Simulation summary

Compound	Symmetry	System	Functional	Result
Sn3TeS2Se3	No. 156	constrained to the Pt3TeS2Se3 lattice	r2SCAN+D3(BJ)	lowest optical-branch frequency at the BZ center (negative for an imaginary mode) 43.89 cm⁻¹
LiAgGa2S4	No. 121	-	AM05	hole conductivity effective mass (directional harmonic mean) 0.880 m_e